DFT results

| compound | system | method | remark | transition state energy E_TS (referenced to the free gas and pristine glass) [eV] |
|---|---|---|---|---|
| compacted SiO2 glass | reaction Si-O + H2O → Si-OH + H-O of one molecule with one Si-O bond, lowest found in a search over such bonds | r²SCAN+rVV10 | barely checked against measurements; the glass is a bond-switching model; probably about 0.2 eV too low, to judge by coupled cluster on molecules | 0.01 |